{"formula": "chalcopyrite silver indium telluride", "xc": "HSE06", "calculated energy band gap [eV]": 0.99, "lab value": "band gap = 0.97 eV (chalcopyrite, 300 K)"}
{"formula": "Ga9Al7O24", "sg": "Pm", "xc": "r2SCAN", "volume [A^3/atom]": 9.9}